{"compound": "monoclinic HfO₂ (-111) surface after fluorination (18.3 × 10¹⁴ F atoms/cm²)", "system": "surface Hf atom (bonded to 5 F and O, and to O of the adsorbate; 0.8 Å below the adsorbate-free surface's top heavy atom) beside intact adsorbed acetylacetone (enol), areal coverage of 0.76 per square nanometer", "method": "PBEsol ΔSCF on r2SCAN+rVV10 geometries", "remark": "its lab check passed, but had no case like this; the surface is metastable, as it has a lower form; its calibration, in a metal, may not carry over; a bond of the surface opens; less sure for a transition metal in a compound", "hafnium 4f7/2 ionisation energy referred to the adsorbate-free surface's vacuum level after calibration against a single measured line [eV]": 25.05}